{"compound": "CaHf2N3", "space_group": "#164", "method": "DFT (r2SCAN)", "E_form [eV per atom]": -1.88}
{"compound": "Al2GeMnO6", "space_group": "#146", "method": "r2SCAN+U", "E_form [eV per atom]": -2.63}
{"compound": "Ba2RuO5", "space_group": "I4mm", "method": "DFT (r2SCAN)", "E_form [eV per atom]": -2.06}
{"compound": "Ba4Ga4KMg4Na3Se16", "space_group": "#5", "method": "DFT (r2SCAN)", "E_form [eV per atom]": -1.47}
{"compound": "pyrite-type magnesium ditelluride", "method": "DFT (r2SCAN)", "E_form [eV per atom]": -0.71}
{"compound": "Be3CdTe4", "space_group": "#121", "method": "DFT (r2SCAN)", "E_form [eV per atom]": -0.45}
{"compound": "N3O8Ti7", "space_group": "#12", "method": "DFT (r2SCAN)", "E_form [eV per atom]": -2.81}
{"compound": "NaTe2", "space_group": "I4/mmm", "method": "r2SCAN+rVV10", "E_form [eV per atom]": -0.54}
{"compound": "GaLiN", "space_group": "#164", "method": "DFT (r2SCAN)", "E_form [eV per atom]": -0.55}
{"compound": "cubic indium nitride", "measured": "InN (wurtzite, P63mc): formation enthalpy = -21 kJ/mol (298 K)", "method": "DFT (r2SCAN)", "E_form [eV per atom]": -0.09}
{"compound": "C2NiSr", "space_group": "#76", "method": "DFT (r2SCAN)", "E_form [eV per atom]": -0.20}
{"compound": "HfSe3", "space_group": "P21/m", "method": "optB86b-vdW", "E_form [eV per atom]": -1.03}
{"compound": "AsBiHf4Sb2Ta8", "space_group": "#25", "system": "spin polarization neglected", "method": "DFT (r2SCAN)", "E_form [eV per atom]": -0.30}
{"compound": "orthorhombic bismuth chromite", "method": "r2SCAN+U", "E_form [eV per atom]": -1.85}
{"compound": "MnNb2O6", "space_group": "Pbcn", "method": "r2SCAN+U", "E_form [eV per atom]": -2.86}
{"compound": "BaNi3P7", "space_group": "#44", "method": "DFT (r2SCAN)", "E_form [eV per atom]": -0.33}
{"compound": "Pb2DyTaO6", "space_group": "P21/c", "method": "DFT (r2SCAN)", "E_form [eV per atom]": -2.61}
{"compound": "Hf4MoN2", "space_group": "#139", "method": "DFT (PBEsol)", "E_form [eV per atom]": -1.13}
{"compound": "Li5NbO5", "space_group": "#12", "method": "DFT (r2SCAN)", "E_form [eV per atom]": -2.45}
{"compound": "BS3Y4", "space_group": "#221", "method": "DFT (PBEsol)", "E_form [eV per atom]": -1.71}
{"compound": "CuMoO7W", "space_group": "#2", "method": "DFT (r2SCAN)", "E_form [eV per atom]": -1.86}
{"compound": "O3SrTc", "space_group": "#74", "method": "DFT (r2SCAN)", "E_form [eV per atom]": -2.43}
{"compound": "Al2F7In", "space_group": "#26", "method": "DFT (r2SCAN)", "E_form [eV per atom]": -3.48}
{"compound": "Al3Hf2Sc4Tc3", "space_group": "#164", "method": "DFT (r2SCAN)", "E_form [eV per atom]": -0.48}